orthorhombic Ce₂O₄SiTe (space group Pbcm) / r2SCAN+U / rms displacement u_rms of Ce along [100] at T = 298 K: 0.073 Å / u_rms(Ce) along b at 298 K: 0.084 Å / rms vibrational amplitude of cerium in the c direction at 298 K: 0.085 Å / rms displacement u_rms of Si along [100] at T = 298 K: 0.063 Å / u_rms(Si) along b at 298 K: 0.071 Å / rms vibrational amplitude of silicon in the c direction at 298 K: 0.066 Å
triclinic Ga₂MgSeTe₃ (space group P1) / r2SCAN and r2SCAN+rVV10 (remark: signs depend on the cell's orientation) / r42 Pockels coefficient: 0.95 pm/V / r53 Pockels coefficient: 0.85 pm/V / r11 Pockels coefficient: 0.77 pm/V / r31 Pockels coefficient: 0.74 pm/V / r22 Pockels coefficient: 0.73 pm/V / r43 Pockels coefficient: 0.66 pm/V
orthorhombic antimony trifluoride (SbF₃) (space group Pnma) / r2SCAN+rVV10 (remark: without LO-TO splitting) / ω_max(Γ): 581 cm-1
orthorhombic CuNiS₃Sb (space group P2₁2₁2₁), hole carriers / HSE06 with spin–orbit coupling / Seebeck coefficient at 900 K and a carrier concentration of 1e+18 cm⁻³: 732 uV/K / Seebeck coefficient at 900 K and a carrier concentration of 1e+19 cm⁻³: 541 uV/K / Seebeck coefficient at 900 K and a carrier concentration of 1e+20 cm⁻³: 345 uV/K / Seebeck coefficient at 900 K and a carrier concentration of 1e+21 cm⁻³: 160 uV/K
CaScAlSiO6 (space group C2), holes / HSE06 with spin–orbit coupling (remark: The holes are so heavy that they may hop rather than move in bands, which the calculation assumes) / Seebeck coefficient at 600 K and a carrier concentration of 1e+18 cm⁻³: 794 uV/K / Seebeck coefficient at 600 K and a carrier concentration of 1e+19 cm⁻³: 595 uV/K / Seebeck coefficient at 600 K and a carrier concentration of 1e+20 cm⁻³: 396 uV/K / Seebeck coefficient at 600 K and a carrier concentration of 1e+21 cm⁻³: 195 uV/K
CdI2-type silicon disulfide, hole carriers / r2SCAN with spin–orbit coupling / Seebeck coefficient at 900 K and a carrier concentration of 1e+18 cm⁻³: 816 uV/K / Seebeck coefficient at 900 K and a carrier concentration of 1e+19 cm⁻³: 619 uV/K / Seebeck coefficient at 900 K and a carrier concentration of 1e+20 cm⁻³: 421 uV/K / Seebeck coefficient at 900 K and a carrier concentration of 1e+21 cm⁻³: 227 uV/K
Yb2Ni3B6 (space group Cmmm) / DFT-r2SCAN / enthalpy of formation: -0.53 eV/atom
orthorhombic Cd₂Se₃Zn (space group Imm2) / r2SCAN+rVV10 / volume: 26.2 Å³/atom
MgGaAlTe2Se2 (space group P1), electrons / HSE06 with spin–orbit coupling / maximum PF/τ at 300 K with a Seebeck coefficient of at least 100 μV/K in magnitude: 6.0 ×10¹⁰ W/(m K² s)
rhombohedral molybdenum disulfide / r2SCAN and r2SCAN+rVV10 (remark: signs depend on the cell's orientation) / r33 Pockels coefficient: 1.47 pm/V / r22 Pockels coefficient: 0.15 pm/V / r51 Pockels coefficient: 0.14 pm/V / r13 Pockels coefficient: 0.06 pm/V
triclinic Na₂Mg(SO₃)₂·2H₂O (space group P1̄) / r2SCAN+rVV10 (remark: without LO-TO splitting) / ω_max(Γ): 3296 cm-1
monoclinic O₅Pb₂W (space group C2/m), conduction electrons / r2SCAN with spin–orbit coupling / peak τ-scaled power factor σS²/τ at 300 K: 6.2 ×10¹⁰ W/(m K² s) / peak τ-scaled power factor σS²/τ at 600 K: 14 ×10¹⁰ W/(m K² s) / peak τ-scaled power factor σS²/τ at 900 K: 18 ×10¹⁰ W/(m K² s)
monoclinic CaF₈In₂ (space group C2/m), conduction electrons / HSE06 with spin–orbit coupling / Seebeck coefficient at 600 K and a carrier concentration of 1e+18 cm⁻³: -512 uV/K / Seebeck coefficient at 600 K and a carrier concentration of 1e+19 cm⁻³: -316 uV/K / Seebeck coefficient at 600 K and a carrier concentration of 1e+20 cm⁻³: -138 uV/K
Mg3Nb6O11 (space group P-3m1), at 300 K / DFT-r2SCAN / third-order force as a percentage of the second-order force for classical thermal displacements: 13 / percentage contribution of four-phonon processes to the scattering of heat-carrying phonons: 2 / percentage of lattice thermal conductivity from wave-like tunnelling: 2
rock salt rubidium chloride, hole carriers / r2SCAN with spin–orbit coupling / Seebeck coefficient at 900 K and a carrier concentration of 1e+18 cm⁻³: 907 uV/K / Seebeck coefficient at 900 K and a carrier concentration of 1e+19 cm⁻³: 709 uV/K / Seebeck coefficient at 900 K and a carrier concentration of 1e+20 cm⁻³: 511 uV/K / Seebeck coefficient at 900 K and a carrier concentration of 1e+21 cm⁻³: 314 uV/K
ErCrTeO6 (space group P-31c) / r2SCAN+U / vib. free energy (50 K): 74 meV per atom / vib. free energy (100 K): 72 meV per atom / vib. free energy (200 K): 65 meV per atom / vib. free energy (298 K): 51 meV per atom / vib. free energy (600 K): -28 meV per atom / vib. free energy (1000 K): -186 meV per atom